Simulation summary

According to vdW-DF-cx, Ag5Cu4 [I4/mmm] has a density of states within about 0.4 eV of the Fermi level of 0.298 states/eV per atom. At the optB88-vdW level, the (110) facet of Ba₃LaAg₄ [P4/mmm] (t_film = 5.6 Å) shows a density of states within about 0.2 eV of the Fermi level of 0.815 states/eV per atom. At the r2SCAN meta-GGA level, the (110) surface of RhNiAl2 [Fm-3m] (8.3 Å film) shows a surface energy of 1.65 J/m2. At the r2SCAN meta-GGA level, FeCoPt₃Ni₄ [Cm] shows a volume of 12.5 Å³/atom. At the DFT-LDA level, Ni3Pd3AgBi [Amm2] (remark: doubtful) shows an energy of mixing from Pd6AgBi and Ni6AgBi in the P4/mmm structure of 33.27 meV/atom. At the PET-OMat-S (machine-learned potential) level, the (101) facet of Zr₄VN₄ [I4/m] (t_film = 7.6 Å) shows a surface energy of 1.77 J/m2. At the WC level, a neutral interstitial O atom (Oᵢ) in Pd₃Cu₅ [Cmmm] (32-atom simulation cell) shows a density of states within about 0.4 eV of the Fermi level of 0.525 states/eV per atom. At the SevenNet-0 (machine-learned potential) level, Ca2Pd3Pt3Al4 [Cmmm] (remark: doubtful: the cell and its end members may not have kept one structure) shows an energy of mixing from CaPt3Al2 and CaPd3Al2 in the P6/mmm structure of -11.85 meV/atom. At the GGA-PBEsol level, the (010) surface of BaAu2GeTe4 [I222] (7.9 Å film) shows an electron affinity of 4.32 eV. At the DFT-LDA level, LaCoC [P4₂/mmc] shows a density of states within about 0.4 eV of the Fermi level of 0.770 states/eV per atom. At the HSE06 hybrid DFT level, N substituting for O in Cs2PuO2Cl4 [C2/m] (12.5% N) shows a net spin moment of the cell of 7 μB and a largest spin moment on one atom of 2.262 μB. According to HSE06 hybrid DFT, HfVMnSi₂ [C2/m] has a calculated band gap of 0.00 eV. At the rVV10 level, V2CrS6 [C2/m] shows a lowest optical phonon at the zone centre (negative if imaginary) of -73.64 cm⁻¹. At the WC level, Zn₃Ga₅ [R-3m] (remark: doubtful) shows a density of states within about 0.4 eV of the Fermi level of 0.342 states/eV per atom. At the r2SCANh level, Cs2Fe2TeI7 [P1] (middle pair) (remark: not the ground state; doubtful: it includes the strain energy of another functional's geometry) shows an interaction energy of the pair (negative for attraction) of -0.756 eV. According to MS2, Os replacing Fe (Os_{Fe}) in FeAl₃ [P4₂/mnm] (sublattice concentration 1/8) has a calculated widest gap near the Fermi level of 0.218 eV and a calculated gap between filled and empty levels of 0.218 eV. At the r2SCAN meta-GGA level, a neutral Bi vacancy (V_{Bi}) in Sc₁₀Ga₃Bi₃ [P-62m] (32-site supercell, all Δμ = 0 relative to the elemental phases) shows a formation energy of 3.25 eV. At the PET-OMAD-S (machine-learned potential) level, ordered Hf₁.₅Ti₁.₅Al₀.₇₅In₀.₂₅ [Fmm2] shows a shear modulus (Hill average) of 51.97 GPa, a Young's modulus (Hill average) of 134.0 GPa, a highest zone-centre vibration of the computed cell of 322.3 cm⁻¹, an energy of mixing from Hf3Ti3Al2 and Hf3Ti3In2 in the Pmm2 structure of 4.803 meV/atom, a Poisson's ratio (Hill average) of 0.290 and a longitudinal speed of sound in a polycrystal of 4.487 km/s. According to r2SCAN+SOC, the (010) facet of Au₇Zn₂Ga₂ [Imm2] (t_film = 18.5 Å) has a density of states within about 0.2 eV of the Fermi level of 0.275 states/eV per atom. At the r2SCAN meta-GGA level, Li₃BiO₄ [P2/c] shows a lattice constant a of 5.186 Å, a lattice constant b of 6.269 Å and a lattice constant c of 5.277 Å. According to optB88-vdW, Sr2IrCd2 [C2/m] (remark: doubtful: it includes the strain energy of another functional's geometry) has a formation energy of -0.29 eV/atom. According to r2SCAN meta-GGA, ordered ZnS₀.₂Te₀.₈ [Imm2] has a volume of 26.6 Å³/atom. According to rev-vdW-DF2, CoB [Pnma] (remark: doubtful: it includes the strain energy of another functional's geometry) has a formation energy of -0.42 eV/atom. According to optB86b-vdW, a neutral In vacancy (V_{In}) in YNi₄In [F-43m] (24-site supercell, all Δμ = 0 relative to the elemental phases) (remark: doubtful: it includes the strain energy of another functional's geometry) has a formation energy of 1.56 eV. According to r2SCAN meta-GGA, the (100) surface of Cu2AlTeSe2 [Cmc21] (11.8 Å film) has a mean distance to the nearest neighbour of 2.384 Å, a distance between the film's outermost nuclei of 10.24 Å and a shortest distance between two atoms of 2.304 Å. According to MACE-MPA-0 (machine-learned potential), ThFe₂Ge₂ [I4/mmm] has a formation energy of -0.47 eV/atom. At the PET-MAD-S 1.6 (machine-learned potential) level, ordered Ta₀.₄Nb₀.₆ [Fmmm] shows a volume of 18.2 Å³/atom. At the HSE12 level, a neutral La vacancy (V_{La}) (next to 3 As, 1 Sb and 2 Te) in La₄SbAs₂Te [P2/m] (32-atom simulation cell) shows a density of states within about 0.4 eV of the Fermi level of 0.128 states/eV per atom. At the GGA-PBEsol level, a (110) surface slab of HfZr₂Ag (thickness: approx. 9 Å) shows a density of states within about 0.2 eV of the Fermi level of 1.294 states/eV per atom. According to GGA-PBEsol, Si replacing Cu (Si_{Cu}) in infinite-layer SrCuO₂ [P4/mmm] (sublattice concentration 1/8) has a density of states within about 0.4 eV of the Fermi level of 0.297 states/eV per atom. At the GGA-PBEsol level, Os substituting for Ru in TiRuFeAl [F-43m] (1 in 8) shows a lattice constant a of 5.914 Å, a mean distance from the doped site to its 8 nearest neighbours of 2.569 Å and a change in volume per atom of 0.192 %. At the r2SCAN meta-GGA level, the (010) surface of InGa3N2As2 [Cm] (3.6 Å film) shows a surface energy of -0.03 J/m2.